Computed values

Calculations on the dissociation of adsorbed Ir(CH₃C(O)CHC(CH₂)O)(acac) into Ir(acac)* and CH₃C(O)CHC(CH₂)O* on Ir(100) (acac: acetylacetonate) with optB88-vdW//rev-vdW-DF2 (remark: the same calculation in rev-vdW-DF2 missed its lab check; the barrier may be far too high, as the path may not begin at the reactant's lowest pose) yield an activation energy (E_a) relative to the adsorbed reactant state of 1.08 eV.